Simulation summary

## MgBeSi2P4 (space group No. 82)
MS1 results
m_h* (harmonic average over directions): 0.442 m0

## InGaAl2N4 (space group No. 111), +1.6% biaxial strain in the (110) plane
HSE06 hybrid DFT results
computed VBM–CBM gap: 2.9 eV

## PbSi3C3Sn (space group No. 6), -1% biaxial strain in the (001) plane
DFT-LDA results
computed VBM–CBM gap: 0.0 eV

## Pt6AuSb (space group No. 225)
DFT-LDA results
V/N: 16 Å^3/atom

## YPt2Zn (space group No. 139)
DFT-LDA results
electronic density of states near the Fermi level (within about 0.2 eV): 0.334 states/eV per atom
Fermi velocity averaged over the Fermi surface: 6.883 10⁵ m/s

## Mg4SiGe (space group R-3m)
r2SCAN meta-GGA results
V/N: 21 Å^3/atom

## GaVO4 (space group Cmcm)
DFT (PBEsol) results
formation energy per atom: -2.2 eV per atom

## NbMo2Al (space group No. 40)
PET-MAD-S 1.6 (machine-learned potential) results
lowest zone-centre optic mode frequency (negative when imaginary): 150.9 cm^-1

## V2Ru3Zn (space group No. 123), -0.8% uniaxial strain along [001]
DFT (PBEsol) results
lowest zone-centre optic mode frequency (negative when imaginary): 120.3 cm^-1

## Ta4W (space group No. 166), -4.5% uniaxial strain along [11-20]
MACE-MPA-0 (machine-learned potential) results
strain energy per atom: 18.66 meV per atom
uniaxial tensile stress (negative in compression): -7.598 GPa

## TiCr5 (space group No. 12), -2.4% biaxial strain in the (010) plane
HSEsol results
computed VBM–CBM gap: 0.0 eV

## SnSiGe2 (space group Pmm2)
MS0 results
V/N: 25 Å^3/atom